DFT results

crystal  symmetry  method  formation energy [eV/atom]
Li₄H₃  R3m, rhombohedral  rev-vdW-DF2  -0.4
LiSbSe₂  C2/c, monoclinic  r2SCAN+rVV10  -0.7
Zr₄Ni₄Sn₃Sb  P4̄3m, cubic  r²SCAN  -0.8
AgPbTeI  P3m1, trigonal  r²SCAN  -0.4
Li₃ZnGa₂  I4₁/amd, tetragonal  r²SCAN  -0.4
BiSb₂O₄I  P4/mmm, tetragonal  r²SCAN  -1.2
Li₆Zr₂Pt₄Cd₃  I4/mmm, tetragonal  PBEsol  -0.6
AgInSiTe₄  Pc, monoclinic  r2SCAN+rVV10  -0.2
Ba₂CePtO₆  Fm3̄m, cubic  r²SCAN  -2.6
TlNiTiTe₃  P2₁/m, monoclinic  r2SCAN+rVV10  -0.5
LiSr2Ge6  Amm2  r²SCAN  -0.3
Hg3Br2  C2/m  r2SCAN+rVV10  -0.4